{"compound": "initially bare MgO(100), then modified (O replaced by 2 F: 11.4 per nm²)", "system": "recoil ejection of Mg from the surface, kick along the outward normal to the Mg atom, which has 5 Mg-F bonds to the surface and lies 0.45 Å below the highest atom, 1.41 nm² cell at 0 K, one trajectory after a recoil of 15.9 eV", "method": "r2SCAN molecular dynamics", "local magnetic moment in the atomic spheres of the Mg at 4.84 fs [Bohr magnetons]": 0.00, "local magnetic moment in the atomic spheres of the Mg at 9.85 fs [Bohr magnetons]": 0.00, "local magnetic moment in the atomic spheres of the Mg at 14.33 fs [Bohr magnetons]": 0.00, "local magnetic moment in the atomic spheres of the Mg at 20.39 fs [Bohr magnetons]": 0.00, "local magnetic moment in the atomic spheres of the Mg at 27.55 fs [Bohr magnetons]": 0.13, "local magnetic moment in the atomic spheres of the Mg at 34.56 fs [Bohr magnetons]": 0.19}